Crystal & Case & Functional & Remark & Result \\
\hline
amorphous HfO2 with 6.7 OH per nm² & Br atom (bonded to Hf; accepting an H bond from O; one of 3 alike) of intact adsorbed HfBr4, coverage 0.84 per nm² & HSE06 ΔSCF on r²SCAN+rVV10 geometries & its lab check passed, but had no case like this; one small patch, and a learned potential made the glass & Br 3d5/2 binding energy (referenced to the vacuum level of the adsorbate-free surface, calibrated to one measured line) 73.26 eV \\
adsorbate-free Cu (111) facet & Br atom (bonded to Ti, and to 2 Cu of the surface; one of 2 alike) of intact adsorbed TiBr4, adsorbate coverage of 1.14 per nm² & RPBE ΔSCF on r²SCAN+rVV10 geometries & its lab check passed, but had no case like this & Br 3d5/2 XPS peak position on a Fermi-referenced binding-energy scale calibrated with one measured line 69.10 eV \\
adsorbate-free Ir (111) facet & Br atom (bonded to 3 Ir of the surface; one of 2 alike) of reacted Br2 (split into 2 × Br (on Ir)), adsorbate coverage of 0.98 per nm² & PBEsol ΔSCF on r²SCAN+rVV10 geometries & other products may be lower & Br 3d5/2 XPS peak position on a Fermi-referenced binding-energy scale calibrated with one measured line 69.36 eV \\
adsorbate-free Ru (0001) facet & Br atom (bonded to Hf, and to Ru of the surface; one of 2 alike) of intact adsorbed HfBr4, adsorbate coverage of 0.99 per nm² & PBEsol ΔSCF on r²SCAN+rVV10 geometries & its lab check passed, but had no case like this & Br 3d5/2 XPS peak position on a Fermi-referenced binding-energy scale calibrated with one measured line 69.28 eV \\